Computed values

With HSE03, we obtain for Pt1 Si1 Ta1 (Pnma, orthorhombic) a DOS within ~0.4 eV of E$_F$ of 0.425 states/eV per atom.

Calculations on Nb3 Ni4 Ru5 (Pmmm, orthorhombic) ((100)-plane biaxial strain: -1%) with DFT-r2SCAN yield a DOS within ~0.4 eV of E$_F$ of 0.770 states/eV per atom, a strain energy per atom of 3.221 meV/atom and a direction-averaged in-plane stress σ$_{ip}$ (positive for tension) of -3.967 GPa.

Calculations on S3 Se1 V1 W1 (P3m1, trigonal) (pressurized to 6 GPa) with r2SCAN+D3(BJ)-ATM yield a DOS within ~0.4 eV of E$_F$ of 0.188 states/eV per atom, a spin polarization around the Fermi energy of -49.88 % and a largest atomic spin magnetic moment of 0.867 μ_B.

With optB88-vdW, we obtain for WZn12 (Im-3) a DOS within ~0.4 eV of E$_F$ of 0.298 states/eV per atom.